We ran r2SCAN on Sc6Al2O (space group Fm-3m) and found that its bulk modulus B is 84 GPa.
When monoclinic Sr2SiO4 is calculated with r2SCAN, the heat of formation is -3.30 eV per atom. When it is measured, the formation enthalpy is -2329 kJ/mol (monoclinic).